First-principles data

1. TiWCP (11-20) surface in R3m, No. 160, film thickness 4.7 Å: PBEsol work function 4.41 eV
2. Th2S3-type Ti2O3 (0 0 1) surface, film thickness 4.1 Å: PBE surface energy 1.66 J/m²
3. BaNiS2 (1 0 0) surface in P4/nmm, No. 129, film thickness 6.5 Å: PBE (remark: doubtful) density of states within about 0.2 eV of the Fermi level 0.800 states/eV per atom
4. Heusler compound CrRu2Si (1 1 0) surface, film thickness 6.2 Å: PET-OMat-S (machine-learned potential) (remark: not the ground state) surface energy 2.40 J/m²
5. Sn2SiGeO8 in P1: PBEsol mean electron effective mass 0.43 electron masses
6. MgZn2S3 in R3m, (11-20) surface, 7.7 Å film: HSEsol computed band gap 3.98 eV
7. wurtzite SiGe (10-10) surface, 16.9 Å film with H-terminated surfaces: LDA computed smallest direct gap 0.535 eV
8. SnGe3 in P-4m2, No. 115, point defect Vac_Ge^{×} (next to 2 Ge and 2 Sn), 32-site supercell, μ_Ge at the Ge-rich limit: PBEsol formation energy 1.71 eV
9. ferruccite (NaBF4) in Cmcm, No. 63, (0 0 1)-oriented surface, film thickness 6.9 Å: PBE+D3(BJ) (remark: doubtful: it includes the strain energy of another functional's geometry) surface energy 0.22 J/m²
10. CdZn2SSe2 (11-20) surface in P3m1, No. 156, film thickness 4.0 Å: PBEsol+D3 computed smallest direct gap 2.662 eV
11. Sn2SSe (1 0 0) surface in Pmn2_1, No. 31, film thickness 8.2 Å: PBE mean distance to the nearest neighbour 2.631 Å, distance between the film's outermost nuclei 6.407 Å, shortest distance between two atoms 2.512 Å
12. TiTaSi4 in P2_1/m, No. 11: MS2 (remark: doubtful: it includes the strain energy of another functional's geometry) formation energy -0.28 eV per atom
13. BiNbSe4 in Pmn21: PBE+D3(BJ) density 6.699 g/cm³, mean distance to the nearest neighbour 2.610 Å, lattice constant a 3.711 Å, lattice constant b 6.965 Å, lattice constant c 11.85 Å, mean distance from Se to its nearest neighbour 2.611 Å
14. MgGeO3 in Cm, No. 8: PBE+D3(BJ) (remark: doubtful: the gap is so narrow that the bands may be inverted) mean electron effective mass 0.23 electron masses
15. Hf3N4 in I-43d, No. 220: PET-OMat-S (machine-learned potential) formation energy -1.56 eV per atom
16. fcc Ru (1 1 1) surface, film thickness 6.5 Å: PBEsol work function 5.20 eV [lab value: Ru (P63/mmc): work function 4.6 eV (polycrystal)]
17. Ga2AlAs3 (11-20) surface in P3m1, No. 156, film thickness 8.0 Å: r²SCAN mean distance to the nearest neighbour 2.433 Å, distance between the film's outermost nuclei 6.508 Å, shortest distance between two atoms 2.419 Å
18. BiSb3STe5 in Cm: PET-OMat-S (machine-learned potential) (remark: doubtful: it includes the strain energy of another functional's geometry) formation energy -0.08 eV per atom
19. Ga8Se5S3 in P3m1, No. 156: MACE-MPA-0+D3(BJ) (machine-learned potential) formation energy -0.64 eV per atom
20. 2H-GaS, ultrathin sheet, 1-layer slab: LDA electron affinity 3.76 eV
21. FeNiB (0 1 0) surface in Ima2, No. 46, film thickness 7.5 Å: r²SCAN density of states within about 0.2 eV of the Fermi level 0.486 states/eV per atom, spin polarisation near the Fermi level -53.91 %, largest spin moment on one atom 2.756 μB
22. Na4AgCl5 in Immm, No. 71: PET-OMat-S (machine-learned potential) formation energy -1.68 eV per atom
23. Ga4PN3 in P-43m, No. 215, point defect Vac_P^{×}, 64 atoms/cell: r²SCAN mean outward shift of the defect site's first shell of neighbours -0.186 Å, largest shift of a host atom 0.186 Å
24. SnPbSi3CGe4 in Cm, No. 8: PW91 density of states within about 0.2 eV of the Fermi level 0.138 states/eV per atom